* Ti$_{6}$Bi$_{2}$N (titanium bismuth nitride) in #164: r2SCAN meta-GGA calculated electronic band gap 0.00 eV
* Sc$_{9}$Hf$_{2}$Zr intermetallic in #123: r2SCAN meta-GGA calculated electronic band gap 0.00 eV
* Fe3Ta2S8 in Pbam: HSE06 hybrid DFT calculated electronic band gap 0.69 eV
* LaCu$_{12}$Be intermetallic in #226: r2SCAN meta-GGA calculated electronic band gap 0.00 eV
* SnGeSe2 in Pmc21: GW (G₀W₀@r2SCAN) calculated electronic band gap 1.30 eV
* BaCu2SnGe in P4/nmm: r2SCAN meta-GGA calculated electronic band gap 0.00 eV
* C4H6B12Cs2I12N2 in C2/m: HSE06 hybrid DFT calculated electronic band gap 2.81 eV
* Hf$_{3}$Ni$_{2}$CuAl$_{3}$ intermetallic in #189: r2SCAN meta-GGA calculated electronic band gap 0.00 eV
* Ni$_{3}$P$_{2}$ (nickel phosphide) in #12: HSE06 hybrid DFT calculated electronic band gap 0.00 eV
* CrV$_{3}$S$_{6}$ (chromium vanadium sulfide) in #2: HSE06 hybrid DFT calculated electronic band gap 1.13 eV
* ScIrH$_{3}$ (scandium iridium hydride) in #63: HSE06 hybrid DFT calculated electronic band gap 0.00 eV
* CaPdCd$_{2}$ intermetallic in #62: r2SCAN meta-GGA calculated electronic band gap 0.00 eV
* Na2MgNpSe4 in P2/m: HSE06 hybrid DFT calculated electronic band gap 2.04 eV
* CsCa(N$_{3}$)$_{3}$·H$_{2}$O in #2: HSE06 hybrid DFT calculated electronic band gap 5.41 eV
* YZrSbO$_{6}$ in #163: HSE06 hybrid DFT calculated electronic band gap 5.45 eV
* MnSbSe$_{2}$Cl in #12: HSE06 hybrid DFT calculated electronic band gap 2.03 eV
* La$_{3}$ONS$_{2}$ in #12: HSE06 hybrid DFT calculated electronic band gap 2.92 eV
* Bi$_{3}$OBr$_{7}$ in #156: HSE06 hybrid DFT calculated electronic band gap 2.75 eV
* TlCr4VS8 in Cm: HSE06 hybrid DFT calculated electronic band gap 2.02 eV
* La$_{3}$FeO$_{7}$ (lanthanum iron oxide) in #63: HSE06 hybrid DFT calculated electronic band gap 0.27 eV
* RaIn$_{2}$F$_{8}$ (radium indium fluoride) in #12: HSE06 hybrid DFT calculated electronic band gap 5.87 eV
* Rb$_{2}$TcCl$_{6}$ (rubidium technetium chloride) in #139: HSE06 hybrid DFT calculated electronic band gap 3.13 eV
* YNi$_{2}$Ge (yttrium nickel germanide) in #62: r2SCAN meta-GGA calculated electronic band gap 0.00 eV
* CrV$_{2}$Te$_{3}$Se in #8: HSE06 hybrid DFT calculated electronic band gap 0.16 eV